Calculated properties

| Formula | Symmetry | Case | Method | Calculated band gap E_g [eV] | measured |
|---|---|---|---|---|---|
| CrSe | I4/mmm | - | HSE | 0.94 | - |
| CuCr2As2 | Cmcm | - | r²SCAN+rVV10 | 0.00 | - |
| WBaSe4 | Pnma | - | HSE | 1.45 | - |
| Y4TiF16 | P-1 | - | HSE | 6.10 | - |
| Ti2Li3CsF12 | P312 | - | r²SCAN | 4.88 | - |
| Co3ZnC | Pm-3m | - | r²SCAN | 0.00 | - |
| Co2Fe4Li5As6 | Pmm2 | - | r²SCAN | 0.23 | - |
| Al7VLi7Si8 | F-43m | - | r²SCAN | 0.00 | - |
| BiSb2S5 | C2 | - | r²SCAN+rVV10 | 1.41 | - |
| ZrO2 | P4_2/nmc | NM calculation | r²SCAN | 4.60 | ZrO2 (tetragonal, P42/nmc): band gap 5.8 eV |
| NbTa2NiN4 | Pnnm | - | r²SCAN | 0.00 | - |
| ZrNa2TeO6 | P2_1/c | - | HSE | 4.72 | - |
| InMo3F12 | P21/c | - | r²SCAN | 1.59 | - |
| sodalite-type LaB3C3 | - | - | HSE | 1.27 | - |
| Cu3Os3Ti16Te2 | C2/m | - | HSE06+D3 | 0.00 | - |
| WNbO4 | I4_1md | - | HSE | 0.00 | - |
| Ru5B2 | C2/c | - | r²SCAN | 0.00 | - |
| ZnAl2SnO6 | P-3m1 | - | r²SCAN+rVV10 | 0.00 | - |
| TiGe2O4 | P4_2/mbc | - | r²SCAN+U | 1.02 | - |
| VAg2LiO4 | Cmce | - | r²SCAN | 1.67 | - |
| GeSb2S7 | P1 | - | r²SCAN+rVV10 | 0.54 | - |
| SnSrO2 | C2/c | - | r²SCAN | 1.81 | - |
| BeMnAl2O6 | P21/c | - | HSE | 3.79 | - |
| PuTh2La2 | R-3m | - | r²SCAN+rVV10 | 0.00 | - |